Calculated properties

Crystal & Space group & System & Method & Remark & Result \\
\hline
3C-SiC & - & P-H pair (P$_{\mathrm{Si}}$–H$_{\mathrm{i}}$), 3C polytype, charge +1, spin 1/2, about C3v symmetry, nucleus: C with 4 Si at 1.87 to 1.90 Å, 3.56 Å from the atom with the most spin, mean of 3 alike & DD-PBE0 on HSE06 geometries & this charge is never the stable one & isotropic ¹³C hyperfine coupling constant 8.17 MHz; ¹³C anisotropic hyperfine parameter b (A∥ = a + 2b) 0.21 MHz; N↑ − N↓ in the atom's Voronoi cell 0.001 electrons \\
C & Fd-3m & Mg on C's site next to Sn on C's site, charge +2, spin 1, about C3v symmetry, nucleus: C with 4 C at 1.51 to 1.56 Å, 1.51 Å from the atom with the most spin, mean of 6 alike & HSE06 hybrid DFT & probably depends on the cell's size & isotropic ¹³C hyperfine coupling constant -4.13 MHz; ¹³C anisotropic hyperfine parameter b (A∥ = a + 2b) 1.15 MHz; N↑ − N↓ in the atom's Voronoi cell 0.011 electrons; net s-electron spin within the atom's projector augmented-wave sphere -0.001 electrons; PAW-sphere p spin population of the atom 0.007 electrons \\